1. gaseous butyrolactone, name: γ-butyrolactone: B2GP-PLYP-D3(BJ)//ωB97X-D3(BJ) ionization energy without geometry relaxation 10.36 eV, adiabatic IE 9.99 eV
2. gaseous SiMe2(NEt2), name: (diethylamido)dimethylsilicon: ωB97M-V//ωB97X-D3(BJ) (remark: not checked against measurements) ionization energy without geometry relaxation 6.22 eV, adiabatic IE 5.19 eV, vertical EA 0.17 eV, adiabatic electron affinity Eea 0.94 eV, first VDE of the corresponding monoanion 1.67 eV
3. gaseous GaH2(NEt2), name: (diethylamido)dihydridogallium: r2SCAN-D4//ωB97X-D3(BJ) (remark: this method's mean absolute error is over its lab check's limit) ionization energy without geometry relaxation 7.97 eV
4. gaseous Al(AsH3), name: (arsine)aluminium: ωB97M-V//ωB97X-D3(BJ) (remark: not checked against measurements) ionization energy without geometry relaxation 5.30 eV, adiabatic IE 5.18 eV, vertical EA 0.26 eV, adiabatic electron affinity Eea 0.39 eV, first VDE of the corresponding monoanion 0.49 eV
5. gaseous GaH(PH3), name: hydrido(phosphine)gallium: ωB97M-V//ωB97X-D3(BJ) (remark: not checked against measurements) ionization energy without geometry relaxation 7.80 eV, adiabatic IE 7.37 eV, vertical EA 0.00 eV, adiabatic electron affinity Eea 0.08 eV, first VDE of the corresponding monoanion 0.21 eV
6. gaseous SiEtCl3, name: trichloro(ethyl)silane: ωB97M-V//ωB97X-D3(BJ) (remark: not checked against measurements) ionization energy without geometry relaxation 11.11 eV, adiabatic IE 10.13 eV, first VDE of the corresponding monoanion 2.43 eV
7. gaseous RuCpMe(CO), name: carbonyl(cyclopentadienyl)(methyl)ruthenium: ωB97M-V//ωB97X-D3(BJ) (remark: not checked against measurements) ionization energy without geometry relaxation 7.63 eV, adiabatic IE 7.19 eV, vertical EA 0.79 eV, adiabatic electron affinity Eea 1.31 eV, first VDE of the corresponding monoanion 1.69 eV
8. gaseous TaO(NH2)3, name: triamidooxotantalum: PBE0-D3(BJ)//ωB97X-D3(BJ) (remark: not checked against measurements) ionization energy without geometry relaxation 8.78 eV, adiabatic IE 8.79 eV
9. gaseous Pb(OH)2, name: dihydroxolead: ωB97M-V//ωB97X-D3(BJ) (remark: not checked against measurements) ionization energy without geometry relaxation 10.01 eV, adiabatic IE 9.51 eV, vertical EA 0.47 eV, adiabatic electron affinity Eea 0.73 eV, first VDE of the corresponding monoanion 1.01 eV
10. gaseous La(iPrCp)2, name: bis(isopropylcyclopentadienyl)lanthanum: B2GP-PLYP-D3(BJ)//ωB97X-D3(BJ) (remark: not checked against measurements) ionization energy without geometry relaxation 4.38 eV, adiabatic ionization energy (AIE) including structural rearrangement of the cation 4.04 eV
11. gaseous Si(nPr)Cl, name: chloro(propyl)silicon: PBE0-D3(BJ)//ωB97X-D3(BJ) (remark: not checked against measurements) ionization energy without geometry relaxation 8.46 eV, adiabatic IE 7.95 eV, vertical EA 0.77 eV, first VDE of the corresponding monoanion 1.19 eV
12. gaseous RuF2(CO), name: carbonyldifluororuthenium: PBE0-D3(BJ)//ωB97X-D3(BJ) (remark: not checked against measurements) ionization energy without geometry relaxation 9.86 eV, adiabatic IE 9.35 eV, vertical EA 2.45 eV, adiabatic electron affinity Eea 2.66 eV, first VDE of the corresponding monoanion 2.88 eV
13. gaseous SO3, name: sulfur trioxide: r2SCAN-D4//ωB97X-D3(BJ) (remark: this method's mean absolute error is over its lab check's limit) ionization energy without geometry relaxation 12.46 eV, adiabatic electron affinity Eea 2.26 eV
14. gaseous AlH2(NCO), name: dihydrido(isocyanato)aluminium: r2SCAN-D4//ωB97X-D3(BJ) (remark: not checked against measurements) ionization energy without geometry relaxation 10.23 eV, adiabatic IE 10.22 eV, vertical EA 0.44 eV, adiabatic electron affinity Eea 0.85 eV, first VDE of the corresponding monoanion 1.69 eV
15. gaseous FCO, name: fluoroformyl radical: r2SCAN-D4//ωB97X-D3(BJ) (remark: not checked against measurements) ionization energy without geometry relaxation 11.40 eV, vertical EA 1.05 eV, adiabatic electron affinity with substantial bond lengthening in the anion 2.10 eV, VDE at the anion's greatly elongated equilibrium geometry 3.51 eV
16. gaseous HfCl(OH)3, name: chlorotrihydroxohafnium: B2GP-PLYP-D3(BJ)//ωB97X-D3(BJ) (remark: not checked against measurements) ionization energy without geometry relaxation 11.13 eV, adiabatic IE 10.65 eV
17. gaseous BMe3(OH2), name: aquatrimethylboron: PBE0-D3(BJ)//ωB97X-D3(BJ) (remark: not checked against measurements) ionization energy without geometry relaxation 9.85 eV, adiabatic IE 8.51 eV
18. gaseous GeH3Et, name: ethylgermane: B2GP-PLYP-D3(BJ)//ωB97X-D3(BJ) (remark: not checked against measurements) ionization energy without geometry relaxation 10.52 eV, adiabatic IE 9.38 eV
19. gaseous HfOBr2, name: dibromooxohafnium: ωB97M-V//ωB97X-D3(BJ) (remark: not checked against measurements) ionization energy without geometry relaxation 10.86 eV, adiabatic IE 10.21 eV, vertical EA 2.08 eV, adiabatic electron affinity Eea 2.15 eV, first VDE of the corresponding monoanion 2.31 eV
20. gaseous Ta(vinyl)F4, name: tetrafluoro(vinyl)tantalum: B2GP-PLYP-D3(BJ)//ωB97X-D3(BJ) (remark: not checked against measurements) ionization energy without geometry relaxation 11.17 eV, adiabatic IE 9.81 eV, vertical EA 0.57 eV, adiabatic electron affinity Eea 1.15 eV, first VDE of the corresponding monoanion 1.62 eV
21. gaseous OBr2, name: oxygen dibromide: r2SCAN-D4//ωB97X-D3(BJ) (remark: not checked against measurements) ionization energy without geometry relaxation 9.84 eV, vertical EA 1.77 eV, adiabatic electron affinity Eea 2.79 eV, first VDE of the corresponding monoanion 3.54 eV
22. gaseous OsOF2, name: difluorooxoosmium: r2SCAN-D4//ωB97X-D3(BJ) (remark: not checked against measurements) ionization energy without geometry relaxation 9.71 eV, adiabatic IE 9.54 eV, vertical EA 1.62 eV, adiabatic electron affinity Eea 2.26 eV, first VDE of the corresponding monoanion 2.83 eV
23. gaseous SrI, name: strontium monoiodide: r2SCAN-D4//ωB97X-D3(BJ) (remark: not checked against measurements; the neutral has a lower form) ionization energy without geometry relaxation 5.48 eV, adiabatic IE 5.52 eV, adiabatic electron affinity Eea 1.11 eV
24. gaseous Nb(O)Me, name: methyloxoniobium: B2GP-PLYP-D3(BJ)//ωB97X-D3(BJ) (remark: not checked against measurements) ionization energy without geometry relaxation 7.26 eV, adiabatic IE 7.24 eV, vertical EA 0.82 eV
25. gaseous TaCl3(NMe2), name: trichloro(dimethylamido)tantalum: ωB97M-V//ωB97X-D3(BJ) (remark: not checked against measurements) ionization energy without geometry relaxation 6.97 eV, adiabatic IE 6.50 eV, vertical EA 0.64 eV
26. gaseous Ga(OEt), name: ethoxogallium: CCSD(T)//ωB97X-D3(BJ) (remark: not checked against measurements) ionization energy without geometry relaxation 9.31 eV, adiabatic IE 9.03 eV
27. gaseous HfH2Cl, name: chlorodihydridohafnium: r2SCAN-D4//ωB97X-D3(BJ) (remark: not checked against measurements) ionization energy without geometry relaxation 8.06 eV, adiabatic IE 7.46 eV, vertical EA 0.78 eV, adiabatic electron affinity Eea 0.79 eV, first VDE of the corresponding monoanion 1.15 eV
28. gaseous YMe2(OH), name: hydroxodimethylyttrium: ωB97M-V//ωB97X-D3(BJ) (remark: not checked against measurements) ionization energy without geometry relaxation 8.45 eV, adiabatic IE 7.77 eV, vertical EA 0.31 eV, adiabatic electron affinity Eea 0.52 eV, first VDE of the corresponding monoanion 0.62 eV
29. gaseous Cu(PMe3), name: (trimethylphosphine)copper: r2SCAN-D4//ωB97X-D3(BJ) (remark: not checked against measurements) ionization energy without geometry relaxation 5.44 eV, adiabatic IE 5.31 eV, electron affinity (adiabatic, anion in loosely held pieces) 0.38 eV, anion vertical detachment energy (anion consists of loosely bound fragments) 1.46 eV
30. gaseous COCl2, name: carbonyl chloride: PBE0-D3(BJ)//ωB97X-D3(BJ) ionization energy without geometry relaxation 11.58 eV, adiabatic IE 11.24 eV
31. gaseous TaBr, name: tantalum monobromide: r2SCAN-D4//ωB97X-D3(BJ) (remark: not checked against measurements; includes a large, rough spin-orbit shift; a ground state's spin is unsure) ionization energy without geometry relaxation 7.11 eV, adiabatic IE 7.05 eV
32. gaseous SbHMe2, name: hydridodimethylantimony: ωB97M-V//ωB97X-D3(BJ) (remark: not checked against measurements) ionization energy without geometry relaxation 8.73 eV, adiabatic IE 8.22 eV